Calculated properties

Q: What does HSE06 on r2SCAN geometries give for an O atom (bonded to 4 Zn; 3.94 Å from the defect) at interstitial H (charge +1; as a hydroxyl; nearest metals Zn at 2.4 Å, Ga at 2.5 Å, In at 2.8 Å, In at 2.9 Å and Zn at 2.9 Å) in InGaZnO4 (amorphous) (remark: such values missed their lab check; a learned potential made the glass; includes a lasting rearrangement of the glass; the sign means little, as η is near 1)?
A: The ¹⁷O quadrupolar coupling constant C_Q is 1.67 MHz.

Q: What does LAK on r2SCAN geometries give for an O atom (bonded to 4 In; 3.49 Å from the defect) at interstitial H (charge -1; as a hydroxyl; nearest metals In at 2.6 Å, In at 2.6 Å, In at 2.8 Å, In at 2.9 Å and In at 3.0 Å) in amorphous InGaZnO_x (In/Ga/Zn molar ratio 10/1/1) (remark: such values missed their lab check; a learned potential made the glass; it may ionize in a larger cell; metals trap two of the electrons, and in HSE06 such forms are almost never as stable as charge +1; includes a lasting rearrangement of the glass)?
A: The ¹⁷O quadrupolar coupling constant C_Q is -1.73 MHz.

Task: estimate the LAK on r2SCAN geometries result for an O atom (bonded to 3 In and 1 Zn; 3.50 Å from the defect) at interstitial H (charge -1; as H on metal; nearest metals Zn at 1.7 Å, In at 2.0 Å, Zn at 2.4 Å, Zn at 3.1 Å and Ga at 3.3 Å) in amorphous InGaZnO_x (In/Ga/Zn molar ratio 1/1/4) (remark: such values missed their lab check; a learned potential made the glass; usually not the lowest form at this charge).
Answer: ¹⁷O quadrupolar coupling constant C_Q 2.27 MHz

Q: What does HSE06 on r2SCAN geometries give for an O atom (bonded to 3 In and 1 Zn; 3.73 Å from the defect) at an O vacancy holding one H (charge -1; as H on metal; the missing O was bonded to 2 In and 1 Ga; nearest metals In at 1.9 Å, Ga at 2.1 Å, In at 2.3 Å, Zn at 2.7 Å and Zn at 3.2 Å) in amorphous InGaZnO_x (In/Ga/Zn molar ratio 2/1/1) (remark: such values missed their lab check; a learned potential made the glass; it may ionize in a larger cell; metals trap two of the electrons, and in HSE06 such forms are almost never as stable as charge +1)?
A: The ¹⁷O quadrupolar coupling constant C_Q is -2.39 MHz.

Task: estimate the HSE06 on r2SCAN geometries result for an O atom (bonded to 3 In; to 2 In and 1 Zn without the defect; 2.57 Å from the defect) at interstitial H (charge -1; as H on metal; nearest metals Zn at 1.6 Å, In at 2.1 Å, Zn at 2.6 Å, Zn at 2.7 Å and Zn at 3.1 Å) in amorphous InGaZnO_x (In/Ga/Zn molar ratio 3/1/2) (remark: such values missed their lab check; a learned potential made the glass; usually not the lowest form at this charge).
Answer: ¹⁷O quadrupolar coupling constant C_Q 5.39 MHz

Task: estimate the LAK on r2SCAN geometries result for an O atom (bonded to 4 Zn; 2.97 Å from the defect) at interstitial H (charge +1; as a hydroxyl; nearest metals Zn at 2.4 Å, Zn at 2.6 Å, Zn at 2.6 Å, Zn at 3.0 Å and Ga at 3.0 Å) in amorphous Ga-Zn oxide (Ga:Zn = 1:5) (remark: such values missed their lab check; a learned potential made the glass).
Answer: ¹⁷O quadrupolar coupling constant C_Q -1.57 MHz

Task: estimate the LAK on r2SCAN geometries result for an O atom (bonded to 3 In and 1 Ga; 2.98 Å from the defect) at an O vacancy (charge 0; the missing O was bonded to 1 In and 2 Ga; nearest metals Ga at 1.5 Å, In at 1.7 Å, Ga at 2.9 Å, In at 3.0 Å and Zn at 3.2 Å) in amorphous InGaZnO_x (In/Ga/Zn molar ratio 4/2/3) (remark: such values missed their lab check; a learned potential made the glass).
Answer: ¹⁷O quadrupolar coupling constant C_Q 1.45 MHz

Task: estimate the DFT-r2SCAN result for an O atom (bonded to 2 In and 1 Ga at 1.81 to 2.28 Å) in amorphous In-Ga-Zn oxide (In:Ga:Zn = 3:2:1) (defect-free, quenched sample 2) (remark: such values missed their lab check; a learned potential made the glass).
Answer: ¹⁷O quadrupolar coupling constant C_Q 5.06 MHz and η (EFG) 0.68

Task: estimate the DFT-r2SCAN result for an O atom (bonded to 2 Ga and 1 Zn; 3.50 Å from the defect) at interstitial H (charge +1; as a hydroxyl; nearest metals Ga at 2.4 Å, Zn at 2.5 Å, Zn at 2.8 Å, Zn at 2.9 Å and Zn at 2.9 Å) in amorphous InGaZnO_x (In/Ga/Zn molar ratio 1/3/2) (remark: such values missed their lab check; a learned potential made the glass).
Answer: ¹⁷O quadrupolar coupling constant C_Q 4.04 MHz and η (EFG) 0.86

Q: What does LAK on r2SCAN geometries give for an O atom (bonded to 2 In and 2 Ga at 1.86 to 2.23 Å) in amorphous InGaZnO_x (In/Ga/Zn molar ratio 2/2/1) (pristine, quenched model 7) (remark: such values missed their lab check; a learned potential made the glass)?
A: The ¹⁷O quadrupolar coupling constant C_Q is -2.26 MHz.

Task: estimate the HSE06 on r2SCAN geometries result for an O atom (bonded to 1 In and 2 Ga at 1.82 to 2.26 Å) in amorphous InGaZnO_x (In/Ga/Zn molar ratio 1/2/1) (pristine, quenched model 1) (remark: such values missed their lab check; a learned potential made the glass).
Answer: ¹⁷O quadrupolar coupling constant C_Q 5.85 MHz